At the HSE06 level, Mg2V3O8 (C2/m) shows a cell volume per atom of 10.2 Å^3/atom.
According to PET-OMAD-S (machine-learned potential), AsC2Nb4Zn (P-6m2) has a cell volume per atom of 14.1 Å^3/atom.
At the EAM (force field) level, Au4Cu (I4/mmm) shows a cell volume per atom of 16.0 Å^3/atom.
According to HSE06, Rb2PbTe2 (Ibam) (+1.5% biaxial strain in the (001) plane) has a cell volume per atom of 48.7 Å^3/atom.